Calculated properties

Compound & Symmetry & Functional & Result & experiment \\
\hline
K₃HgO & P2₁/m & r²SCAN & volume per atom 29.1 A^3/atom & - \\
AgHgF₆ & P1̄ & r²SCAN & crystal density 5.87 g/cc; cohesive energy E_c 2.28 eV atom⁻¹ & - \\
C14 HfFe₂ & P6₃/mmc & r²SCAN & maximum atomic magnetic moment μ_max 2.55 μB; μ_0M 0.99 T; abs((N_↑ − N_↓)/(N_↑ + N_↓)) at E_F 15 %; energy advantage of parallel spin alignment over the best alternative arrangement 140 meV per magnetic atom & HfFe2 (MgCu2 type, Fd-3m): saturation moment per atom = 0.973 μB \\
Mo₂O₃ & C2/m & r²SCAN & heat of formation -1.77 eV atom⁻¹ & - \\